First-principles data

| formula | space group | case | method | remark | result |
|---|---|---|---|---|---|
| copper | Fm-3m, no. 225 | Cl-O pair (Cl on Cu's site and interstitial O), 108-site supercell, pair distance 3.02 Å, no shared host neighbors, O coordinated to 6 Cu | PBEsol on rescaled r²SCAN geometries | not checked against measurements | binding energy Eb (positive values indicate an attractive interaction) 0.380 eV |
| alpha-quartz SiO2 | P3221 | vacancy of O next to a vacancy of O, charge -1, spin 1/2, about C2 symmetry, nucleus: Si with 2 O at 1.68 Å and 2 Si at 2.53 Å, with the most spin | HSE | the isotropic part lacks core polarization | Fermi-contact hyperfine coupling a for silicon-29 -621 MHz; A_dip(²⁹Si) (A∥ = A_iso + 2A_dip) -31.7 MHz |
| the gas-phase dissociative electron attachment e⁻ + Ga(O2CH)3 → Ga(O2CH)2⁻ (rearranged) + O2CH | - | - | ωB97M-V//ωB97X-D3(BJ) | not checked against measurements | 0 K thermochemical limit for the reaction 1.94 eV |
| F solute at the Σ9(221)[1-10] STGB in bcc Mo | - | replacing the most tightly squeezed molybdenum atom, one solute atom for every 0.89 nm² | r²SCAN | this method missed its lab check; the solute relaxes over 1 Å off that site | solute segregation energy, referenced to a substitutional site in bulk Mo (negative values favour segregation) -2.84 eV |
| elementary step BH2OC(CF3)(CHC(CF3)(O))* → BH2* + hfac* over Ru(0001) | - | hfac: hexafluoroacetylacetonate | harmonic transition-state theory on RPBE//rev-vdW-DF2 | - | log10 k_fwd (s⁻¹) at 200 °C 5.0; log10 k_fwd (s⁻¹) at 300 °C 6.4; log10 k_fwd (s⁻¹) at 400 °C 7.4; base-10 logarithm of the per-site reverse rate constant in s⁻¹ at 300 °C and unit coverages 8.7; log10 of the probability of reaction per surface impingement from the gas at 300 °C -4.9 |
| reduced-density amorphous InGaZnO4 (ρ = 5.24 g cm⁻³) | - | Zn atom (bonded to 4 O; 1.93 Å from the defect) at an O vacancy (charge 0; the missing O was bonded to 2 Ga and 1 Zn; nearest metals Ga at 1.5 Å, Ga at 1.6 Å, Zn at 1.9 Å, Zn at 3.1 Å and Ga at 3.7 Å) | HSE06 on r²SCAN geometries | such values missed their lab check; a learned potential made the glass | nuclear quadrupole coupling constant C_Q of ⁶⁷Zn -21.1 MHz |
| Si(100)-(2×1), with one H on each dimer atom, carrying the product of Si-H* + RuCpEt(CO)2 → Si-RuEt(CO)2* + CpH | - | H2 adsorbed, 1.18 nm² of surface per supercell | transition-state theory on HSE06-D3(BJ)//r²SCAN+rVV10 | not checked against measurements; includes a rearrangement of the surface | Arrhenius activation energy of molecular desorption at 250 °C 0.67 eV; log10 of the first-order rate constant for molecular desorption in s⁻¹ at 150 °C 7.4; log10 of the first-order rate constant for molecular desorption in s⁻¹ at 250 °C 8.9; log10 of the first-order rate constant for molecular desorption in s⁻¹ at 350 °C 9.9; log10 of the first-order rate constant for molecular desorption in s⁻¹ at 450 °C 10.7 |
| superlattice of alternating (111) layers of perovskite SrTiO3 and CaTiO3 | - | 2/2 periodicity in cation planes, stress-free cell, space group P1, pseudocubic frame with a ≤ b ≤ c | PBEsol on r²SCAN+rVV10 geometries | not checked against measurements | a-axis Born effective charge averaged over the Sr atoms 2.47 e; bb component of the Born effective charge tensor averaged over Sr sites 2.52 e; mean Born effective charge Z*cc of Sr 2.52 e; a-axis Born effective charge averaged over the Ca atoms 2.47 e; bb component of the Born effective charge tensor averaged over Ca sites 2.50 e; mean Born effective charge Z*cc of Ca 2.49 e |
| V_N near the SiO2/GaN interface on the polar faces of GaN | - | 3.9 Å into the GaN from interface 1, the Ga face, (0001), of GaN against SiO2, total charge +2, reaction: H in the N vacancy → the vacancy + H on a nearby anion | HISS | one path at one site in one model; not checked against measurements | forward energy barrier 2.50 eV; reverse barrier 1.51 eV; reaction energy 0.99 eV |
| amorphous TiO2 with 4.1 OH per nm² | - | reaction O-H* + Mo(PhEt)2 → O-Mo(PhEt)(PhEt·H)* (Mo(PhEt)2 = bis(ethylbenzene)molybdenum), 1.46 nm² cell, gas at 10 Pa | transition-state theory on HSE06-D3(BJ)//r²SCAN+rVV10 | r2SCAN+rVV10 missed its lab check on sticking probabilities; a lower path may exist; a spin crossing wasn't calculated; a structure isn't fully relaxed; an electron probably moves on adsorption; its electronic state is in doubt; one patch of a glass that a learned potential made; the adsorbed molecule is an ion; the path was followed in a higher electronic state | Ea(from adsorbed state, 250 °C) in the Arrhenius rate law 1.87 eV; log k (base 10, k in s⁻¹) for the surface reaction from the adsorbed state at 250 °C -5.6; log10 of the site-normalized forward reaction rate in s⁻¹ at 250 °C, treating the reaction as irreversible -5.6 |
| gas-phase NbF5(OH2) fragmenting into NbF4(OH2) and atomic fluorine | - | - | B2GP-PLYP-D3(BJ)//ωB97X-D3(BJ) | not checked against measurements | bond dissociation energy at 0 K 5.39 eV |
| amorphous oxide with a metal composition of In:Ga:Zn = 1:4:1 | - | O atom (neighbours Ga at 1.82 Å (which has 3 O), Ga at 1.86 Å (5 O), In at 2.11 Å (6 O); 3.04 Å from the defect) at an O vacancy (charge +1; the missing O was bonded to 1 Ga and 2 Zn; nearest metals Ga at 1.8 Å, Zn at 2.0 Å, Zn at 2.3 Å, Ga at 3.2 Å and Ga at 3.5 Å) | LAK on r²SCAN geometries | a learned potential made the glass; this form is never the stable one in HSE06 | s-orbital spin population in the atom's PAW sphere 0.005 electrons; l = 1 projected spin population in the atom's PAW augmentation sphere 0.033 electrons |
| elementary step CH3CO* → CH2CO* + H* on CO-covered Ir(111) with 7.8 preadsorbed CO per nm² | - | slab area 1.03 × 10⁻¹⁴ cm² per cell | RPBE//rev-vdW-DF2 | the layer rearranges into a higher form than its reference, and a lower one may exist | ETS − EIS, with the adsorbed reactant as initial state 1.57 eV; reverse barrier referenced to the products adsorbed separately 0.76 eV; ETS(covered) − ETS(clean), both relative to the gas phase 1.31 eV |
| beta-silicon nitride | P6_3/m, no. 176 | Ge_{Si}, 1E20 defects/cm3 of charge -2, Ge shifted off its lattice site (interstitial-like, adjacent vacancy), phonon scattering by carriers not included | PBEsol (partly with r²SCAN force constants) + T-matrix and Boltzmann transport | the same calculation in r2SCAN missed its lab check on dopants that give free carriers; the defect's scattering is probably a little low; this method makes the pure crystal's conductivity far too high | mean phonon-defect scattering rate at 2 THz (force-constant perturbation only) 1.0 ns⁻¹; mean phonon-defect scattering rate at 3 THz (force-constant perturbation only) 11 ns⁻¹; mean phonon-defect scattering rate at 4 THz (force-constant perturbation only) 14 ns⁻¹; mean phonon-defect scattering rate at 6 THz (force-constant perturbation only) 170 ns⁻¹; mean phonon-defect scattering rate at 8 THz (force-constant perturbation only) 170 ns⁻¹; mean phonon-defect scattering rate at 12 THz (force-constant perturbation only) 140 ns⁻¹ |
| ordered Hf0.5Zr0.5O2 | Pc, no. 7 | H_{i}-Va_{Hf}, polar orthorhombic phase, Hf and Zr in alternate (001) planes, charge -1, atom: O with 1 H at 0.98 Å and 2 Zr at 2.09 to 2.17 Å, 1.0 Å from the defect | r²SCAN | - | net Bader charge on O in the ground state -1.36 e; Δq_Bader(O) relative to the pristine bulk -0.04 e |
| bare W(110) | - | reaction HfI4 → HfI3* + I* at a full inhibitor layer of 3-hexyne (bound by hexyne → C6H9* + ½ H2; 3.4 per nm²), less one molecule per cell,, 1.48 nm² cell | r²SCAN+rVV10 | an unconfirmed saddle | Bader atomic charge of the Hf atom taking part in the reaction, at the transition state 1.77 e; Bader atomic charge of the I atom taking part in the reaction, at the transition state -0.35 e |
| indium phosphide | F-43m, no. 216 | Sn on In's site at the antiphase boundary on (110), translated along the interface relative to the ideal geometry, total charge +1 | r²SCAN | not checked against measurements; the reference site may not be converged | E_seg at the site nearest the fault plane, negative for binding -0.323 eV |
| gaseous In(NEtMe)2⁺ | - | cation of: bis(ethylmethylamido)indium | ωB97M-V//ωB97X-D3(BJ) | the ion is at best metastable | ground-state spin multiplicity (2S + 1) 1 |
| intermediate (INT) along the aqueous-phase pathway for B–O bond breaking by F⁻ in the B(OH)2-OB(OH)2 cluster model of B2O3 | - | 3 further explicit waters, etchant at 1 mol/L, associative path; at this point: adduct | B3LYP-D4/C-PCM | - | distance between the central B and the leaving O 1.479 Å; B–F distance to the incoming group 1.444 Å; angle of the new bond relative to the bond to the leaving group 106 degrees |
| Gd-doped tetragonal (P42/nmc) ZrO2 with Gd on 6.25% of cation sites and compensating vacancies on 1.56% of O sites | - | in-plane lattice fixed to the polar phase's (111) plane at +1% biaxial strain, most stable orientation of this phase, one Zr30Gd2O63 special quasirandom structure | GGA-PBEsol | not checked against measurements | shortest pseudocubic lattice parameter 5.105 Å; intermediate pseudocubic lattice parameter 5.115 Å; longest pseudocubic lattice constant 5.206 Å |
| Ir in place of one Al atom in the top plane of the Al/Ni-terminated NiAl(110) surface | - | - | BEEF-vdW on rescaled rev-vdW-DF2 geometries | the same calculation in rev-vdW-DF2 missed its lab check on pure metals | substitution energy of Ir for Al relative to bulk Ir and bulk Al 1.55 eV; energy of the impurity at this site relative to the same kind of site 4.2 Å deep (negative means more stable here) 0.19 eV |
| CH2NH adsorption on Ru/Si-terminated CsCl-type RuSi(110) | - | - | optB88-vdW//rev-vdW-DF2 | the same calculation in rev-vdW-DF2 missed its lab check on binding energies | harmonic free energy of adsorption at 10 Pa and 200 °C 0.19 eV; harmonic free energy of adsorption at 10 Pa and 300 °C 0.46 eV; harmonic free energy of adsorption at 10 Pa and 400 °C 0.74 eV |
| the reaction 2 Ir(acac)3(g) + 9 Al(N(CH3)2)3(g) → Ir2Al9(s) + 15 CH3NCH2(g) + 12 C2H4(g) + 12 HCN(g) + 12 CO(g) + 45/2 H2(g) + 6 CH4(g) | - | acac: acetylacetonate | optB88-vdW//rev-vdW-DF2 | this method missed its lab check, putting depositions too far uphill | reaction energy (electronic) 61.13 eV; Gibbs free energy of reaction at 200 °C and 1 bar partial pressure of each gas 3.28 eV; Gibbs free energy of reaction at 300 °C and 1 bar partial pressure of each gas -6.91 eV; Gibbs free energy of reaction at 400 °C and 1 bar partial pressure of each gas -17.09 eV |
| bare monoclinic HfO2(001) | - | O atom (in O2; bonded to O, and to 2 Hf of the surface; O-O 1.40 Å, O-surface Hf 2.19 to 2.30 Å) of reacted O3 (split into O2 (on Hf) and O (on Hf and O)), coverage 0.95 per nm² | r²SCAN ΔSCF on r²SCAN+rVV10 geometries | its lab check passed, but had no case like this; the surface is metastable, as it has a lower form; other products may be lower; less sure, as electrons probably drifted into a level that the hole pulls down | O 1s core-level binding energy (CLBE, from the surface's pre-adsorption vacuum level, aligned to one measured peak) 538.32 eV; ΔEB(O 1s) relative to the substrate line 2.27 eV; final-state contribution to the O 1s core-level shift relative to the substrate peak -0.16 eV |